DFT results

Task: estimate the derived from G0W0 from r²SCAN (with r²SCAN's spin-orbit coupling added) result for AgSiAs in No. 160.
Answer: calculated abs(Eg(G0W0+SOC) − 0.95 eV) 0.34 eV

Task: estimate the derived from G0W0 from r²SCAN (with r²SCAN's spin-orbit coupling added) result for HfGeTe4 in No. 31.
Answer: calculated abs(Eg(G0W0+SOC) − 0.95 eV) 0.09 eV